DFT results

formula	system	method	remark	equilibrium adsorbate coverage at 200 °C, p(N2) = 10 Pa [per nm²]	equilibrium adsorbate coverage at 300 °C, p(N2) = 10 Pa [per nm²]	equilibrium adsorbate coverage at 400 °C, p(N2) = 10 Pa [per nm²]
adsorbed layer of N atoms on Ir(100)	supercell area of 1.19 nm²	harmonic free energies on r2SCAN+rVV10//rev-vdW-DF2	rough, and ignores reactions	0.0	0.0	0.0